{"formula": "tetragonal ZnBeSi2N4", "sg": "No. 82", "case": "(102) slab", "xc": "r2SCAN meta-GGA", "γ_surf [J/m²]": 2.51}
{"formula": "tetragonal La2P3N7", "sg": "No. 113", "xc": "r2SCAN meta-GGA", "shear modulus [GPa]": 108, "modulus of elasticity in tension [GPa]": 270}
{"formula": "tetragonal NaBa4Y2B8O18IBr2", "sg": "No. 102", "xc": "r2SCAN meta-GGA", "shear modulus [GPa]": 18, "modulus of elasticity in tension [GPa]": 49}
{"formula": "tetragonal Mn3Fe2As2S", "sg": "No. 139", "xc": "r2SCAN meta-GGA", "magnetization M [μB per atom]": 0.12}
{"formula": "monoclinic GaGeSiP", "sg": "No. 9", "xc": "r2SCAN+rVV10", "theoretical band gap [eV]": 1.02}
{"formula": "trigonal TlNi3ScHf3Te8", "sg": "No. 156", "xc": "HSE06+D3", "relative weight of the four-phonon channel in the scattering of phonons that carry heat, from HSE06-based Boltzmann transport at 300 K [%]": 4.2, "phonon MFP at 50% of cumulative κL at 300 K from the HSE06 Boltzmann transport equation [nm]": 25.2}
{"formula": "BiInO3", "sg": "R3c", "xc": "HSE06 hybrid DFT", "theoretical band gap [eV]": 4.39}
{"formula": "monoclinic Zn4Sn2SeS3Cl8", "sg": "No. 6", "xc": "an independent-particle absorption spectrum (r2SCAN+rVV10, shifted to HSE06's gap)", "theoretical absorption onset relative to the band gap [eV]": 0.86, "589 nm birefringence": 0.159, "index of refraction at 589 nm": 2.22}